crystal & symmetry & theory & electron effective mass [electron masses] \\
\hline
BaMg3C4N8 & R-3m & PBEsol & 0.55 \\
Ga2TeSSe & Cc & WC & 0.54 \\